MoRu3 in P-6m2, at 600 K / DFT-r2SCAN (remark: metallic, and in good metals electrons carry most of the heat; by r2SCAN, their part is 41 W/(m K) at 300 K; the lattice part leaves out scattering by electrons, so may be too high) / lattice thermal conductivity along the a axis: 13 W/m-K / κ_lat (b axis): 13 W/m-K / lattice thermal conductivity along [001]: 8.5 W/m-K
MgGeP2 in P-4m2, at 600 K / DFT-r2SCAN / lattice thermal conductivity along the a axis: 16 W/m-K / κ_lat (b axis): 16 W/m-K / lattice thermal conductivity along [001]: 10 W/m-K